Calculated properties

an interstitial N2 molecule in 2:2:1 amorphous In-Ga-Zn oxide (ratio In:Ga:Zn) was studied in HSE06 (relaxed in HSE06) (remark: a learned potential made the glass; not checked against measurements; a lower hop is often missed; one hop doesn't show how mobile it is; the sites that gave a value needn't be typical), where its standard deviation over sites beside voids of the lowest single-hop barrier (charge 0, N2 moves to another place) equals 0.54 eV. Within hybrid DFT (HSE06), an interstitial N2 molecule in 10:1:1 amorphous In-Ga-Zn oxide (ratio In:Ga:Zn) (remark: a learned potential made the glass; not checked against measurements; a lower hop is often missed; one hop doesn't show how mobile it is) is found to have a standard deviation over sites beside voids of the lowest single-hop barrier (charge 0, N2 moves to another place) of 0.68 eV.